DFT results

rMS-RPBEl predicts that TaPd [P4/mmm] has a volume of 15.9 Å3/atom.